Computed values

formula & symmetry & method & result \\
\hline
WTa3 & Pm-3n, #223 & DFT (r2SCAN) & ⟨q_Bader⟩(Ta) 0.43 e; ⟨q_Bader⟩(W) -1.28 e \\
GaZn2NiBa & P4/mmm, #123 & DFT (r2SCAN) & interband imaginary permittivity ε″ at 3 eV 13; interband imaginary permittivity ε″ at 5 eV 6.3 \\
LaHBr2 & P63/mmc, #194 & r2SCAN+rVV10 & splitting of the top two valence bands 0.00 eV \\
Ga3V2Ti4C3 & C2/c, #15 & DFT (r2SCAN) & V/N 12.9 A^3/atom \\
Mn3NaCs4Br12 & Im-3m, #229 & r2SCAN+U+rVV10 & ΔE_f -1.61 eV per atom \\
BiRhSm & Pnma, #62 & DFT (r2SCAN) & R(450 nm) 43 %; R(550 nm) 43 %; R(633 nm) 43 %; R(650 nm) 43 % \\
RuCu3O6 & R-3, #148 & r2SCAN+U & per-atom electron population of the occupied Cu(3d) states 9.2; centroid of the occupied Cu 3d PDOS (E_F = 0) -3.73 eV; per-atom electron population of the occupied Ru(4d) states 5.5; centroid of the occupied Ru 4d PDOS (E_F = 0) -4.75 eV; per-atom electron population of the occupied O(2p) states 4.9; centroid of the occupied O 2p PDOS (E_F = 0) -3.58 eV \\
Ag2CaF8 & C2/c, #15 & r2SCAN shifted to the HSE06 gap & RI at 589 nm (vibration direction 11° from a) 1.44; real part of the refractive index for E ∥ b at 589 nm 1.80; RI at 589 nm (17° from the c axis) 1.88 \\
In2AuYb & Cmcm, #63 & DFT (r2SCAN) & per-atom electron population of the occupied Yb(5d) states 1.8; centroid of the occupied Yb 5d PDOS (E_F = 0) -3.53 eV; per-atom electron population of the occupied Yb(4f) states 13.8; centroid of the occupied Yb 4f PDOS (E_F = 0) -0.28 eV; per-atom electron population of the occupied Au(5d) states 9.5; centroid of the occupied Au 5d PDOS (E_F = 0) -5.24 eV \\
RhZr3 & Cmcm, #63 & DFT (r2SCAN) & per-atom electron population of the occupied Zr(4d) states 3.0; centroid of the occupied Zr 4d PDOS (E_F = 0) -1.60 eV; per-atom electron population of the occupied Rh(4d) states 8.3; centroid of the occupied Rh 4d PDOS (E_F = 0) -3.18 eV \\
Ga2CoSe4 & P-3m1, #164 & r2SCAN+rVV10 & R(450 nm) 29 %; R(550 nm) 30 %; R(633 nm) 27 %; R(650 nm) 26 % \\
Ga9Ir2 & P21/c, #14 & DFT (r2SCAN) & plasma frequency 3.00 eV; root-mean-square Fermi velocity 5.10 ×10⁵ m/s; bulk resistivity × electron mean free path 30.5 ×10⁻¹⁶ Ω m²; smallest principal plasma frequency 2.28 eV; largest principal plasma frequency 3.62 eV; resistivity–mean free path product along the best axis 23.0 ×10⁻¹⁶ Ω m² \\
NiCoTi4 & P4/mmm, #123 & DFT (r2SCAN) & avg. Im ε_inter for λ from 800 to 2500 nm 40 \\
BaNi5Ga3 & Cmcm & DFT (r2SCAN) & interband imaginary permittivity ε″ at 0.5 eV 97; interband imaginary permittivity ε″ at 0.75 eV 60; interband imaginary permittivity ε″ at 1 eV 41; interband imaginary permittivity ε″ at 1.25 eV 32; interband imaginary permittivity ε″ at 1.5 eV 27; interband imaginary permittivity ε″ at 2 eV 17 \\
AlPt6Sc & P4/mmm, #123 & DFT (r2SCAN) & per-atom electron population of the occupied Sc(3d) states 1.9; centroid of the occupied Sc 3d PDOS (E_F = 0) -3.12 eV; per-atom electron population of the occupied Pt(5d) states 9.0; centroid of the occupied Pt 5d PDOS (E_F = 0) -3.52 eV; per-atom electron population of the occupied Al(3p) states 2.1; centroid of the occupied Al 3p PDOS (E_F = 0) -5.06 eV \\
NpZnCsSe3 & Cmcm, #63 & r2SCAN+rVV10 & N_v at 300 K 8.4e+19 cm^-3; separation of the two highest valence bands in the VBM spin channel 0.00 eV; energy distance to the opposite-spin VBM 1.78 eV \\
GaSc3 & Immm, #71 & DFT (r2SCAN) & electric field gradient (EFG) V_zz at gallium nuclei 1.19 ×10²¹ V/m²; EFG asymmetry parameter η at the Ga site 0.40; absolute value of eQV_zz/h at the gallium nucleus 4.92 MHz; highest zero-field quadrupole resonance frequency of the Ga nuclei 2.52 MHz \\
NpAuRbSe3 & Cmcm, #63 & r2SCAN+rVV10 & ΔE_f -1.28 eV per atom \\
Zn11MnZr & C2/m, #12 & DFT (r2SCAN) & total magnetic moment per atom 0.00 Bohr magnetons per atom \\
C5H6FN3O3 & P21/m, #11 & r2SCAN + SOC & r2SCAN gap with SOC 3.53 eV \\
Re2AcO8Br & C2/m, #12 & DFT (r2SCAN) & density of states effective mass for electrons 1.9 m₀; electron effective density of states (Nc) at 300 K 6.5e+19 cm^-3; splitting between the lowest and second-lowest conduction bands 0.00 eV; hole effective mass 37 m₀; hole density-of-states effective mass 26 m₀; N_v at 300 K 3.3e+21 cm^-3 \\
Ta2Mn3Si & P63/mmc & DFT (r2SCAN) & DOS(E_F) (with SOC) 0.74 per eV per atom; binding energy per atom relative to free atoms (SOC included) 5.25 eV per atom \\
CoMn2Ti3 & P4/mmm, #123 & DFT (r2SCAN) & σ_abs/V for a small spherical nanoparticle in water at λ = 400–700 nm 8.8 μm²/μm³; σ_abs/V for a small spherical nanoparticle in water at λ = 700–1350 nm 4.7 μm²/μm³ \\
Sr2AuZn3Ge4 & P-4m2 & DFT (r2SCAN) & Re(ε) at 633 nm 4.7; ε_2 at 633 nm 14 \\